Simulation summary

Y₄IrAg in F4̄3m, no. 216
functional: r2SCAN
Y-4d N(E_F) per eV per Y atom: 1.12
Ir-5d N(E_F) per eV per Ir atom: 0.20
Ag-4d N(E_F) per eV per Ag atom: 0.047

SrFeCoSi₂ in I4̄m2, no. 119
functional: r2SCAN
Sr-4d N(E_F) per eV per Sr atom: 0.24
Fe-3d N(E_F) per eV per Fe atom: 0.87
Co-3d N(E_F) per eV per Co atom: 0.38
Si-3p N(E_F) per eV per Si atom: 0.20

La₂Rh₃Au₄ in Fmmm, no. 69
functional: r2SCAN
La-5d N(E_F) per eV per La atom: 0.39
La-4f N(E_F) per eV per La atom: 0.054
Rh-4d N(E_F) per eV per Rh atom: 1.04
Au-5d N(E_F) per eV per Au atom: 0.084

Pd4Cu2Ga in P1
functional: r2SCAN
Pd-4d N(E_F) per eV per Pd atom: 0.35
Cu-3d N(E_F) per eV per Cu atom: 0.13
Ga-4s N(E_F) per eV per Ga atom: 0.12
Ga-4p N(E_F) per eV per Ga atom: 0.28

SrMgSn in P6₃mc, no. 186
functional: r2SCAN
Sr-4d N(E_F) per eV per Sr atom: 0.078
Sn-5s N(E_F) per eV per Sn atom: 0.002
Sn-5p N(E_F) per eV per Sn atom: 0.053

AgRhSnS₃ in Cmcm, no. 63
functional: r2SCAN
Ag-4d N(E_F) per eV per Ag atom: 0.069
Rh-4d N(E_F) per eV per Rh atom: 0.21
Sn-5s N(E_F) per eV per Sn atom: 0.045
Sn-5p N(E_F) per eV per Sn atom: 0.11
S-3p N(E_F) per eV per S atom: 0.15

Sr2Au3ZnAl4 in P-4m2
functional: r2SCAN
Sr-4d N(E_F) per eV per Sr atom: 0.54
Au-5d N(E_F) per eV per Au atom: 0.086
Zn-3d N(E_F) per eV per Zn atom: 0.013
Al-3p N(E_F) per eV per Al atom: 0.52

low-temperature phase manganese bismuth in P6₃/mmc, no. 194
functional: r2SCAN
Mn-3d N(E_F) per eV per Mn atom: 0.29
Bi-6s N(E_F) per eV per Bi atom: 0.013
Bi-6p N(E_F) per eV per Bi atom: 0.34

Hf₅MnCo₄ in P4/mmm, no. 123
functional: r2SCAN
Hf-5d N(E_F) per eV per Hf atom: 0.42
Mn-3d N(E_F) per eV per Mn atom: 0.79
Co-3d N(E_F) per eV per Co atom: 0.18

SrAg₃Bi₂ in C2/m, no. 12
functional: r2SCAN+rVV10
Sr-4d N(E_F) per eV per Sr atom: 0.17
Ag-4d N(E_F) per eV per Ag atom: 0.046
Bi-6s N(E_F) per eV per Bi atom: 0.029
Bi-6p N(E_F) per eV per Bi atom: 0.50

La₂Y₃Ru₂ in C2/m, no. 12
functional: r2SCAN
La-5d N(E_F) per eV per La atom: 0.79
La-4f N(E_F) per eV per La atom: 0.070
Y-4d N(E_F) per eV per Y atom: 0.67
Ru-4d N(E_F) per eV per Ru atom: 0.27

Pt₂RhGe in Fmmm, no. 69
functional: r2SCAN
Pt-5d N(E_F) per eV per Pt atom: 0.77
Rh-4d N(E_F) per eV per Rh atom: 1.57
Ge-4s N(E_F) per eV per Ge atom: 0.10
Ge-4p N(E_F) per eV per Ge atom: 0.094